r2SCAN gives Ga6PAs4Sb (Pmm2) a lattice constant a of 4.041 Å, a lattice constant b of 4.041 Å and a lattice constant c of 17.09 Å.